First-principles data

Formula  Space group  Case  Theory  Remark  Result
bare Co(0001)  -  surface Co atom (bonded to 9 Co, and to C of the adsorbate; 0.1 Å above the adsorbate-free surface's top heavy atom; one of 3 alike) beside reacted AlHMe2 (split into CH3Al (on Co), H (on Co) and CH3 (on Co)), coverage 1.19 per nm²  RPBE ΔSCF on r²SCAN+rVV10 geometries  its lab check passed, but had no case like this; its calibration, in a metal, may not carry over; other products may be lower; about the mean of a spin-split line  Co 2p3/2 core-level binding energy relative to EF (calibrated against one experimental peak) 778.18 eV
RuTi  Pm-3m  Si migration by the vacancy mechanism, on Ru's site, paired with a vacancy of Ru  PBEsol on r²SCAN geometries  not checked against measurements; a structure wasn't relaxed in its final electronic state; an upper bound; activation energies built on it missed their lab check  barrier to long-range 3D migration 4.02 eV; highest saddle-point energy for solute jumps, relative to the most stable solute–vacancy pair 2.26 eV
gas-phase dissociative ionization e⁻ + Ti(OMe)4(OMe2) → Ti(OMe)3(OMe2) + OCH3⁺ (rearranged) + 2 e⁻  -  -  B2GP-PLYP-D3(BJ)//ωB97X-D3(BJ)  not checked against measurements  minimum energy thermochemically required for the reaction at 0 K 11.26 eV
amorphous In-Ga-Zn oxide (In:Ga:Zn = 3:2:1)  -  O atom (neighbours Ga at 2.02 Å (which has 5 O), In at 2.09 Å (5 O), In at 2.12 Å (4 O), In at 2.35 Å (6 O)), defect-free, quenched sample 5, 1 eV broadening, energy scale calibrated to ZnO's measured peak  r²SCAN with a full core hole  not checked against measurements; a learned potential made the glass  O K-edge XANES peak height (absolute cross section, peak 1 of 4) 0.79 Mb; O K-edge XAS intensity at the top of peak 2 of 4 (as a cross section) 1.02 Mb; O K-edge XANES intensity at the top of peak 3 of 4 (as a cross section) 0.81 Mb; O K-edge absorption cross section at the 4th of 4 peaks 0.74 Mb